First-principles data

[HSE06] Mn2OCl2 in Fdd2: calculated smallest direct band-gap energy E_g,dir = 4.11 eV, crystallographic density D_x = 3.53 g/cm3
[vdW-DF3-opt2] NbMoO3Br5 in P1, spin-restricted: calculated smallest direct band-gap energy E_g,dir = 0.93 eV
[HSE06] KLa2I5 in I4/mcm: calculated smallest direct band-gap energy E_g,dir = 0.79 eV
[HSE06] gamma-MgH2 in Pbcn: calculated smallest direct band-gap energy E_g,dir = 4.89 eV